Simulation summary

| Compound | Space group | System | Method | Remark | Result |
|---|---|---|---|---|---|
| Cu(111) with a quarter monolayer of O | - | - | r²SCAN+rVV10 | the added element's arrangement is assumed | work function 5.8 eV |
| a-InGaO (In:Ga = 2:1) | - | Ga atom (bonded to 4 O; 3.17 Å from the defect) at an O vacancy holding one H (charge -1; as H on metal; the missing O was bonded to 2 In and 1 Ga; nearest metals In at 1.8 Å, In at 2.2 Å, Ga at 2.9 Å, Ga at 3.2 Å and Ga at 3.2 Å) | LAK on r²SCAN geometries | such values missed their lab check; a learned potential made the glass; it may ionize in a larger cell; metals trap two of the electrons, and in HSE06 such forms are almost never as stable as charge +1 | quadrupole coupling C_Q of ⁷¹Ga 27.1 MHz |
| (2×2) phase of fcc-site O on Ir(111) at 1/4 ML coverage | - | O atom (in CO; bonded to C) of reacted COS (split into CO (on Ir) and S (on Ir)), 0.98 nm⁻² coverage | PBEsol ΔSCF on r²SCAN+rVV10 geometries | not checked against measurements; other products may be lower | core-level O 1s binding-energy shift (relative to O bonded to C in gaseous COS, after adding the adsorbate-free surface's work function) -2.48 eV |
| bulk solid MgCl2 | R-3m | etch reaction MgCl2(s) + 2 pyridine(g) → MgCl2(py)2(g) (py = pyridine) | r²SCAN+rVV10 | - | overall reaction energy per atom removed -0.03 eV |
| bare Rh(111) | - | C atom (bonded to O and S) of intact adsorbed COS, coverage 1.01 per nm² | PBEsol ΔSCF on r²SCAN+rVV10 geometries | not checked against measurements; at best metastable, as a reacted form is lower | core-level C 1s binding-energy shift (relative to C bonded to O and S in gaseous COS, after adding the adsorbate-free surface's work function) -3.36 eV |
| reaction Ru(dmbd)(CO)3* → Ru(CO)3* + dmbd* on Ru(0001) precovered with 10.1 H per nm² | - | 1.59 nm² cell, dmbd: 2,3-dimethylbutadiene | optB88-vdW//rev-vdW-DF2 | the same calculation in rev-vdW-DF2 missed its lab check on clean surfaces' barriers; the search may have missed a lower arrangement of the layer; a lower path may have been missed; only an estimate, as no saddle converged | activation barrier from the adsorbed reactant 0.79 eV; energy of the transition state relative to the gas-phase reactant -2.25 eV |
| Mo(110) (bare) against a-Si3N4 terminated by NH2 at 4.3 per nm² and NH at 4.3 per nm² | - | initial uptake of MoOF4 after the inhibitor bis(dimethylamino)dimethylsilane (100 Pa; a layer with a one-molecule gap in each cell wherever it stays), at 10 Pa precursor | transition-state theory on optB88-vdW//r²SCAN+rVV10 (no better than guessing on published processes) | r2SCAN+rVV10 missed its lab check on sticking probabilities; first steps on ideal surfaces, not a film's selectivity; one patch of a glass that a learned potential made; the slab has a lower form; this approach missed its lab check on selectivity; uptake on Mo(110) is rough | log10 of the uptake rate on Mo(110) over that on Si3N4 (250 °C) 0.0; log10 of the uptake rate on Mo(110) over that on Si3N4 (400 °C) 0.0; log10 of the uptake rate on Mo(110) over that on Si3N4 (550 °C) 0.0 |
| beta-silicon nitride | - | missing Si atom, charge -3, spin 1/2, about Cs symmetry, nucleus: N with 2 Si at 1.65 to 1.66 Å, with the most spin | HSE06 | - | isotropic ¹⁴N hyperfine coupling a 27.1 MHz; axial ¹⁴N hyperfine coupling b (A∥ = a + 2b) 36.1 MHz; quadrupole coupling eQVzz/h of ¹⁴N 4.98 MHz; field-gradient asymmetry η 0.86; net spin on the atom (in its Voronoi cell) 0.738 electrons; net s spin on the atom (in its PAW sphere) 0.019 electrons |
| Si(110) with a monolayer of H (one on each outermost Si atom) | - | etch step (*Si)(*SiH)SiCl2 + HCl(g) → (*Si)SiCl3 + *SiH2 (HCl breaking the Si-Si chain bond; once the site has reacted with 1 HCl), lateral cell size: 1.25 nm² | r²SCAN+rVV10 | - | length of the new Si-Cl bond in the product 2.14 Å; length of the new Si-H bond in the product 1.51 Å |
| gas-phase reaction Al(nBu)Cl2 → AlHCl2 + C4H8 | - | C4H8: 1-butene | CCSD(T)//PBE0-D3(BJ) | not checked against measurements | reaction enthalpy at 298 K 121.8 kJ/mol |
| Ga2O3 with an amorphous structure | - | Ga atom (neighbours O at 1.78, 1.79 and 1.94 Å; nearest metal Ga at 2.70 Å; 1.83 Å from the defect) with the most spin in its sphere at an O vacancy holding one H (charge 0; as H on metal; the missing O was bonded to 3 Ga; nearest metals Ga at 1.1 Å, Ga at 1.8 Å, Ga at 3.0 Å, Ga at 3.5 Å and Ga at 3.7 Å) | r2SCAN | a learned potential made the glass; this form is never the stable one in HSE06 | net s spin on the atom (in its PAW sphere) 0.052 electrons; net p spin on the atom (in its PAW sphere) 0.083 electrons; net d spin on the atom (in its PAW sphere) 0.021 electrons |
| HfO2 in the tetragonal P42/nmc structure with Sc replacing 12.5% of the cations, charge-balanced by vacancies on 3.12% of the O sites | - | Hf28Sc4O62 SQS supercell, one configuration, matched to the polar phase's (111) plane at -2% biaxial strain, own lowest-energy orientation | r²SCAN+rVV10 | the tetragonal cell is distorted, and is tetragonal only on average | density 9.827 g/cm³; effective polar phonon frequency 255 cm-1 |
| Sc-substituted AlN in the layered hexagonal phase, kept flat, with Sc at 33.3% cation-site occupancy | - | εxx = εyy = +2% referred to the wurtzite phase's (0001) plane, one SQS realization, Al32Sc16N48 | PBEsol | not checked against measurements | lattice constant a 3.334 Å; lattice constant c 4.377 Å |
| Er-doped polar orthorhombic HfO2 (Pca2₁) with Er on 6.25% of cation sites and charge-compensating vacancies on 1.56% of O sites | - | (001) film, εxx = εyy = -2%, single SQS cell (Hf30Er2O63) | PBEsol | not checked against measurements | lattice constant a 5.135 Å; lattice constant b 4.931 Å; lattice constant c 5.140 Å |
| neon–barium neutral-atom pair in isolation | - | pair energy minus the sum of the isolated-atom energies, lowest state found | scalar-relativistic ωB97M-V | not checked against measurements | interaction energy (0.2 Å apart) 9817.5 eV; interaction energy (0.25 Å apart) 6046.1 eV; interaction energy (0.3 Å apart) 4015.2 eV; interaction energy (0.4 Å apart) 1981.5 eV; interaction energy (0.45 Å apart) 1431.4 eV; interaction energy (0.5 Å apart) 1059.1 eV |
| SO2 adsorbed on bare Mo(110) | - | coverage 0.89 per nm², intact | r²SCAN+rVV10 | at best metastable, as a reacted form is lower in r2SCAN+rVV10 | shortest bond from adsorbate S to surface Mo 2.41 Å; shortest bond from adsorbate O to surface Mo 2.11 Å; largest change in S-O bond length on adsorption 0.222 Å |
| gaseous Hf(CF3)(OMe)3 | - | - | PBE0-D3(BJ) | - | Hf-C distance (centre to ligand) 2.308 Å; Hf-O distance (centre to ligand) 1.898 Å; intrinsic atomic orbital charge on the central Hf 1.50 e; Bader charge on the central Hf 2.58 e |
| isolated Au⁰–Au⁰ atom pair | - | pair energy minus the sum of the isolated-atom energies, lowest state found | scalar-relativistic r²SCAN | not checked against measurements | interaction energy (0.45 Å apart) 8152.3 eV; interaction energy (0.5 Å apart) 5653.2 eV; interaction energy (0.6 Å apart) 2936.1 eV; interaction energy (0.7 Å apart) 1643.1 eV; interaction energy (0.8 Å apart) 959.1 eV; interaction energy (0.9 Å apart) 578.8 eV |
| gaseous IrClBr2 | - | name: dibromochloroiridium | CCSD(T)//ωB97X-D3(BJ) | not checked against measurements | vertical ionization energy 9.35 eV; vertical electron affinity 3.22 eV |
| the gas-phase dissociative ionization e⁻ + AgCl(NH3) → AgCl⁺ + NH3 + 2 e⁻ | - | - | CCSD(T)//ωB97X-D3(BJ) | not checked against measurements | thermochemical threshold energy at 0 K 11.23 eV |
| gaseous NHiPr | - | name: isopropylaminyl radical | CCSD(T)//ωB97X-D3(BJ) | not checked against measurements | vertical ionization energy 10.07 eV; adiabatic ionization energy (the cation is rearranged) 4.89 eV; vertical electron affinity 0.62 eV; anion vertical detachment energy 0.82 eV |
| OH-terminated amorphous SiO2 (4.1 OH nm⁻²) | - | reaction O-H* + Hf(MeCp)2Me(OMe) → O-Hf(MeCp)2(OMe)* + CH4 (Hf(MeCp)2Me(OMe) = methoxo(methyl)bis(methylcyclopentadienyl)hafnium) at a full inhibitor layer of (dimethylamino)trimethylsilane (bound by SiMe3(NMe2) + H* → SiC3H9* + C2H7N; 2.8 per nm²), less one molecule per cell,, 1.45 nm² periodic slab model | HSE06-D3(BJ)//r²SCAN+rVV10 | not checked against measurements; one patch of a glass that a learned potential made; the slab has a lower form | transition-state energy (relative to the separated reactants) 0.44 eV; activation barrier (from the adsorbed state) 1.48 eV; shift of the transition-state energy by the inhibitor (inhibited less uninhibited surface, each at its best site) 1.24 eV; reaction energy (from the separated reactants to the adsorbed products) -1.83 eV; reaction energy (from the separated reactants to the separated products) -1.69 eV |
| SiFI3 adsorbate on the silicon-terminated (112) face of tetragonal-phase MoSi2 | - | - | optB88-vdW//rev-vdW-DF2 | the same calculation in rev-vdW-DF2 missed its lab check on binding energies; an adsorbate has partly split | harmonic free energy of adsorption at 10 Pa (200 °C) -0.70 eV; harmonic free energy of adsorption at 10 Pa (300 °C) -0.45 eV; harmonic free energy of adsorption at 10 Pa (400 °C) -0.21 eV |
| molybdenite (molybdenum disulfide) | P6_3/mmc | B-on-Mo substitution, μi = μi(pure element) for every species | rev-vdW-DF2 with HSE06 band edges | not checked against measurements | formation energy with Fermi level in mid gap 4.80 eV; most stable charge with Fermi level in mid gap -1 e |